According to r2SCAN meta-GGA, Ta3NbW4 (Pmmm) has a first-neighbor distance r(Nb–W) of 2.79 angstrom and a first-neighbor distance r(Ta–W) of 2.79 angstrom. At the r2SCAN meta-GGA level, Mg₃Zn₂Ga₉ (Immm) shows an absorption cross section per unit volume of a small sphere in water from 400 to 700 nm of 5.9 μm²/μm³ and an absorption cross section per unit volume of a small sphere in water from 700 to 1350 nm of 2.6 μm²/μm³. According to r2SCAN+rVV10, Ba3Ce2PaP6 (C2/m) has an electronic density of states N(E_F) with SO coupling of 0.89 per eV per atom. At the r2SCAN meta-GGA level, Ag₃F₄ (I4/mmm) shows an Im ε_inter at ħω = 3 eV of 0.60 and an Im ε_inter at ħω = 5 eV of 1.3. According to r2SCAN+rVV10, Ba₁₂Pd₅Cu (C2/m) has a Fermi-level DOS projected onto Ba 5d orbitals (per eV per Ba atom) of 0.60, a Fermi-level DOS projected onto Pd 4d orbitals (per eV per Pd atom) of 0.032 and a Fermi-level DOS projected onto Cu 3d orbitals (per eV per Cu atom) of 0.015. At the r2SCAN meta-GGA level, BaNi₂SnSb (P4/nmm) shows an electric field gradient V_zz at Sb of 5.01 ×10²¹ V/m², an asymmetry parameter of the electric field gradient at Sb of 0.00, a Sb quadrupolar coupling constant C_Q (absolute value) of 65.8 MHz and a Sb NQR frequency ν_NQR (highest line) of 19.7 MHz. According to r2SCAN meta-GGA, Mg₃Co₃Si₈ (F-43m) has an unscreened Drude plasma frequency ħω_p of 2.14 eV, a lowest-energy plasmon of 18.80 eV, an absorptance averaged over the solar spectrum in the opaque limit of 48 %, a luminous transmittance T_lum for a 10 nm thin film of 21 % and an average interband ε₂ between 800 and 2500 nm of 22. According to r2SCAN+rVV10, Sn₂BiSb₂ (R-3m) has an atomic volume of 29.7 Å³/atom. According to r2SCAN+U, NiPtCrO6 (P-31c) has an electronic density of states N(E_F) with SO coupling of 0.36 per eV per atom. According to r2SCAN+U, CaMg14CrO16 (Pmmm) has an electron effective mass for density of states calculations of 0.40 mₑ, an electron effective density of states (Nc) at 300 K of 6.3e+18 cm⁻³, an energy separation to the next conduction band of the same spin of 0.54 eV, an energy separation to the opposite-spin conduction band minimum of 0.33 eV, a m_h of 6.5 mₑ and a m*_DOS,h of 5.1 mₑ. According to r2SCAN meta-GGA, Mn₅Sn₇ (I4mm) (remark: metallic, and in good metals electrons carry most of the heat) has a B/G of 1.69, a longitudinal sound velocity of 3.66 km/s, a shear wave velocity of 2.11 km/s, a Debye-averaged speed of sound of 2.34 km/s, a Debye temperature θ_D of 251 K and a κ_ph,min of 0.57 W m-1 K-1. According to r2SCAN meta-GGA, CaFeB₄ (Cmmm) has a plasma frequency of 0.63 eV, an rms electron group velocity at E_F of 2.14 ×10⁵ m/s, a ρ_0λ product of 328 ×10⁻¹⁶ Ω m², a minimum plasma frequency of 0.39 eV, a largest principal value of ω_p of 0.79 eV and a ρ × λ (best axis) of 215 ×10⁻¹⁶ Ω m².